Formula & Case & Functional & Remark & Initial-state In 1s core-level binding energy shift relative to the In average in the defect-free film [eV] & Initial-state indium 1s core-electron binding energy minus that of the same atom without the defect [eV] \\
\hline
amorphous InGaZnO4 & In atom (with a share of the trapped electrons; neighbours O at 2.19, 2.21, 2.27 and 2.40 Å; nearest metal Zn at 3.09 Å; 2.66 Å from the defect) at interstitial H (charge -1; as a hydroxyl; nearest metals Ga at 2.3 Å, Ga at 2.4 Å, Zn at 2.4 Å, In at 2.6 Å and Zn at 2.7 Å) & r2SCAN & not checked against measurements; a learned potential made the glass; it may ionize in a larger cell; metals trap two of the electrons, and in HSE06 such forms are almost never as stable as charge +1; includes a lasting rearrangement of the glass; without the cell's charged background, about 0.2 eV higher per unit of positive charge; with the core hole its sign may differ & 0.27 & 0.30 \\